Simulation summary

ωB97M-V//ωB97X-D3(BJ) gives gaseous TaF5(OMe2) (name: (dimethyl ether)pentafluorotantalum) an oxygen 2p content of the orbital vacated by vertical electron removal of 62 %, a hydrogen 1s content of the orbital vacated by vertical electron removal of 21 %, a carbon 2p content of the orbital vacated by vertical electron removal of 11 % and a root-mean-square radius of the orbital emptied on vertical ionisation of 1.5 angstrom.
RPBE on rescaled r2SCAN geometries predicts that the F-O pair (interstitial F and interstitial O) in CuAl2 (space group I4/mcm) (θ phase structure, 96-site supercell) (remark: not checked against measurements) has an Eb of the most stable configuration found (Eb > 0 for attraction) of 0.275 eV.
optB88-vdW//r2SCAN+rVV10 gives HfI4 adsorbed on a full inhibitor layer of acetylacetone (enol) (bound by Hacac → C5H7O2* + ½ H2; 2.7 per nm²), less one molecule per cell, on clean Cu(111) surface (1.48 nm² periodic slab model) (remark: not checked against measurements; the inhibitors move aside, over an unknown barrier) a non-dissociative adsorption energy (negative if bound) of -3.15 eV.
PBE0-D3(BJ)//ωB97X-D3(BJ) predicts that gaseous OsOCl2 (name: dichlorooxoosmium) (remark: not checked against measurements) has a vertical ionization potential of 9.19 eV, an IE_ad of 9.08 eV, a vertical first electron affinity of 2.08 eV, an electron affinity E(optimized neutral) − E(optimized anion) of 2.35 eV and a first VDE of the corresponding monoanion of 2.60 eV.